Calculated properties

Q: What does MACE-MPA-0 (machine-learned potential) give for RbAlBiH (P3m1)?
A: The volume is 28.8 Å3/atom.

Task: estimate the LDA result for CaO2 (calcium dioxide) (Cmcm) (remark: doubtful: it relaxed to a cell whose proportions differ from the given one's by over 8%).
Answer: lowest ω_opt(Γ) (< 0 if imaginary) -40.55 cm⁻¹

Q: What does LDA give for ZrSc2CuO (P4/mmm)?
A: The calculated bandgap energy is 0.00 eV.

Q: What does r2SCAN give for Ba6SSe3Te2 (C2/m)?
A: The m_h* (harmonic average over directions) is 0.522 m₀.